Computed values

r²SCAN+U gives triclinic Cu3AuF8 [P-1, triclinic] a magnetic moment per atom of 0.00 μB/atom.
r2SCAN gives K2CdZn2S4 [C2/m] an E_above_hull of 9 meV atom⁻¹, a cohesive energy of 3.05 eV atom⁻¹ and a volumetric mass density of 3.59 g/cm^3.
r²SCAN+rVV10 predicts that Rb2K3S3 [I4/m] has an E_above_hull of 1 meV atom⁻¹, a cohesive energy of 2.94 eV atom⁻¹ and a volumetric mass density of 2.74 g/cm^3.
r2SCAN predicts that BaCu2Ga3 [Cmcm] has a formation energy of -0.37 eV atom⁻¹.
r²SCAN+rVV10 predicts that orthorhombic AgHgSBr [Pmma, orthorhombic] has a Br 4p orbital occupancy per atom of 5.7 and a centroid of the occupied Br 4p PDOS (E_VBM = 0) of -1.98 eV.
r2SCAN predicts that BaSrAu4 [Immm] has a smallest gold–gold separation d_min of 2.77 angstrom, a Sr–Au nearest-neighbor distance of 3.37 angstrom and a Ba–Au nearest-neighbor distance of 3.41 angstrom.
HSE06 gives orthorhombic LiMnCr2F8 [Cmm2, orthorhombic] a computed bandgap energy of 2.86 eV.
r2SCAN gives Ni6IrZn5 [Immm] a g(EF) of 0.63 per eV per atom.